DFT results

crystal	space group	system	theory	remark	result
Cd₂Mg₂Te₅Zn	I-4m2, #119	-	DFT-LDA	doubtful: it includes the strain energy of another functional's geometry	heat of formation -0.5 eV/atom
Ge₆Sn	P-1, #2	neutral v(Sn) defect, periodic cell with 28 atoms	HSE06 hybrid DFT	-	calculated E_LUMO − E_HOMO 0.000 eV